Relaxed structures from a DFT study of the gas-phase ligand exchange AlH(CH3)2 + SiCl(CH3)3 → AlH(CH3)Cl + Si(CH3)4

They can include metastable forms and fragments. Learned potentials proposed many of the starting structures.

The reactants' complex (1 Al, 5 C, 1 Cl, 16 H and 1 Si atoms, singlet), relaxed in ωB97X-D3(BJ):
24
pbc="F F F"
Al -1.131 0.373 -1.694
C -2.458 1.805 -1.872
H -3.424 1.535 -1.411
H -2.663 2.018 -2.937
H -2.121 2.75 -1.415
C -1.646 -1.491 -2.028
H -0.903 -2.218 -1.66
H -1.763 -1.674 -3.111
H -2.613 -1.738 -1.557
H 0.417 0.751 -1.891
C 1.91 1.476 0.924
H 1.817 1.735 -0.141
H 1.53 2.315 1.527
H 2.979 1.339 1.159
Si 0.983 -0.083 1.293
C 1.501 -1.53 0.26
H 1.463 -1.282 -0.81
H 2.536 -1.809 0.517
H 0.853 -2.401 0.444
C 0.948 -0.482 3.107
H 0.326 -1.367 3.308
H 1.97 -0.693 3.463
H 0.55 0.362 3.692
Cl -1.06 0.31 0.832
